Computed values

| Compound | Space group | Case | Theory | Remark | net spin moment [μ_B/atom] |
|---|---|---|---|---|---|
| Au5Cr | C2/m, #12 | - | DFT (PBEsol) | - | 0.00 |
| PuPd2Si2 | I4/mmm | +2.4% biaxial strain in the (110) plane | LDA (VWN) | - | 0.00 |
| Fe3CrLi4O8 | P2/m, #10 | -0.8% (001) biaxial strain | r2SCAN meta-GGA | - | 1.12 |
| Mo5Mn4Ti | P4/mmm, #123 | - | PBEsol+SOC | - | 0.40 |
| Pb3ZrTiRuO9 | Amm2 | +2.4% biaxial strain in the (100) plane, other dimensions held | r2SCAN+rVV10 | - | 0.13 |
| H6MnO3F3 | R3m | - | r2SCAN meta-GGA | - | 0.31 |
| HgCoC4N4Se4 | I-4 | +1.6% biaxial strain in the (001) plane | WC | - | 0.21 |
| Ni4PdCo2Mn | P-4m2, #115 | - | optPBE-vdW | - | 1.10 |
| GaZnV | P63/mmc, #194 | - | DFT-LDA | - | 0.31 |
| RhFe4Ti5 | P4/mmm, #123 | - | LDA+SOC | - | 0.04 |
| Pb2VTiS8 | P-3m1, #164 | lattice fixed to that of TiVSn2S8 | r2SCAN+D3(BJ) | - | 0.08 |
| double perovskite OsCuBa2O6 | - | -1.5% (001) biaxial strain | DFT (PBEsol) | - | 0.10 |
| D023 Pd3Mn | I4/mmm, #139 | (100)-plane biaxial strain: +2%, cell clamped out of plane | DFT (PBEsol) | - | 1.16 |
| Pb2FeTaO6 (lead iron tantalate) | P4/mmm, #123 | - | WC | not the ground state | 0.40 |
| MnSeTe | P3m1, #156 | - | r2SCAN meta-GGA | - | 1.02 |
| Co5Mo3 | P4/mmm | - | MS-B86bl | not the ground state | 0.77 |